DFT results

Within PET-OMAD-S+D3(BJ) (machine-learned potential), In3GaAl2Sb6 [P-4m2] is found to have a cell volume per atom of 31 Å³ per atom.